Calculated properties

When the reaction HCHO* → CH2* + O* on Mo(110) precovered with 10.7 F per nm² (1.12 nm² cell) is calculated with r²SCAN+rVV10//rev-vdW-DF2 (remark: the same calculation in rev-vdW-DF2 missed its lab check on clean surfaces' barriers; the layer has a lower arrangement that the search missed; the layer rearranges into a higher form than its reference, and a lower one may exist; any barrier to entering the layer is left out), the apparent activation barrier, referenced to the gas-phase reactant is -1.76 eV. We ran rev-vdW-DF2 on the dissociation of adsorbed SiH3CH3 into adsorbed SiH2CH3 and H on CH3-precovered Co/Si-terminated CoSi(100) (6.8 CH3/nm²) (supercell area of 1.17 nm²) (remark: this method missed its lab check on clean surfaces' barriers; the layer rearranges into a higher form than its reference, and a lower one may exist; any barrier to entering the layer is left out) and found that its apparent activation barrier, referenced to the gas-phase reactant is -0.26 eV.